Calculated properties

According to r²SCAN, MgMnF6 [Fm-3m] (spins parallel) has a magnetic moment of 0.4 μB/atom.
According to PBEsol, Ti3MoCo4 [R-3m] has a magnetic moment of 0.6 μB/atom.
At the r²SCAN level, monoclinic RbCrI₃ [C2/m, no. 12] shows a magnetic moment of 0.8 μB/atom.
At the PBEsol level, triclinic MoFe₃B₄ [P-1, no. 2] shows a magnetic moment of 0.5 μB/atom.
According to optPBE-vdW, tetragonal CrNi₁₂Sn₃ [P4/mmm, no. 123] has a magnetic moment of 0.1 μB/atom.
According to HSEsol, monoclinic Fe₂RuNi₂Cu [C2, no. 5] (moments aligned ↑↑↓) has a magnetic moment of 0.5 μB/atom.
According to PBEsol, Ce2S2Te [P-3m1] (on the lattice of Lu2S2Te) has a magnetic moment of 0.4 μB/atom.
According to rev-vdW-DF2, cubic VS₂ [Pa-3, no. 205] has a magnetic moment of 1.0 μB/atom.